compound	space group	case	method	remark	result
YAl3N4	Cm	C at an interstitial site, an ordered alloy	HSE06	a lower state may be missing; the host's gap may be too narrow; this method missed its lab check	E(4+/2+) - E_VBM 0.81 eV; E_CBM - E(4+/2+) 2.93 eV; E(2+/+) - E_VBM 1.86 eV; E_CBM - E(2+/+) 1.88 eV; E(-/2-) - E_VBM 3.02 eV; E_CBM - E(-/2-) 0.72 eV
bare Ru(0001)	-	In atom (in CH3In; bonded to C, and to 3 Ru of the surface) of reacted InMe3 (split into CH3In (on Ru) and 2 × CH3 (on Ru)), coverage 0.99 per nm²	r2SCAN ΔSCF on r2SCAN+rVV10 geometries	its lab check passed, but had no case like this; its calibration, in a metal, may not carry over; other products may be lower	binding energy Eb of the indium 3d5/2 level with respect to the Fermi energy after calibration to one experimental line 443.67 eV